Q: What does HSE give for Sm5V2O12 (space group C2/m) (remark: 4f moments left out)?
A: The max. abs. magnetic moment per V atom (within atomic spheres) is 0.43 Bohr magnetons.

Task: estimate the HSE result for RaCaFe$_4$O$_8$ (space group P$\bar{3}$1m, trigonal).
Answer: max. abs. magnetic moment per Fe atom (within atomic spheres) 3.71 Bohr magnetons